Calculated properties

formula	symmetry	case	functional	remark	result
LuGa2AlO6	R3	-	optB88-vdW	-	harmonic mean of the directional hole effective masses 1.964 m_0
trigonal Cd₄Zn₂SSe₅	P3m1, No. 156	-1% biaxial strain in the (0001) plane	LAK	-	harmonic mean of the directional hole effective masses 0.431 m_0
tetragonal bismuth oxyiodide	P4/nmm, No. 129	-	r²SCAN+D3(BJ)	-	harmonic mean of the directional hole effective masses 0.641 m_0
orthorhombic SrPbTi₂O₆	Pmm2, No. 25	+4.5% shear strain between [001] and [100]	PBEsol	doubtful: two programs disagree under PBEsol	harmonic mean of the directional hole effective masses 0.961 m_0
monoclinic TaNbO₅	P2₁/m, No. 11	-	PBEsol	doubtful	harmonic mean of the directional hole effective masses 2.250 m_0
trigonal Cs₅RbI₆	P3̄m1, No. 164	-	PBEsol	-	harmonic mean of the directional hole effective masses 1.181 m_0; arithmetic mean of the Voigt and Reuss shear moduli 4.55 GPa; Hill-averaged Young's modulus 11.88 GPa; second-order elastic constant C11 16.07 GPa; second-order elastic constant C12 5.69 GPa
cubic Cs₂YAgF₆	Fm3̄m, No. 225	+4.5% biaxial strain in the (110) plane	AM05	doubtful	harmonic mean of the directional hole effective masses 2.281 m_0
orthorhombic Cd₂ZnSeTe₂	Imm2, No. 44	-	r²SCAN	-	harmonic mean of the directional hole effective masses 0.216 m_0
TaSbO5	I4mm	-	PBEsol	doubtful	harmonic mean of the directional hole effective masses 1.442 m_0
monoclinic In₂GaAl₃As₆	Cm, No. 8	-	PBE	-	harmonic mean of the directional hole effective masses 0.107 m_0
monoclinic ordered Ge₀.₇₅Si₀.₂₅O₂	P2/m, No. 10	-1% biaxial strain in the (100) plane	revTPSS	-	harmonic mean of the directional hole effective masses 1.317 m_0; strain energy 2.508 meV/atom; average in-plane stress (tensile positive) -4.095 GPa
Mg8S7Se	P3m1	-	PBE	-	harmonic mean of the directional hole effective masses 0.730 m_0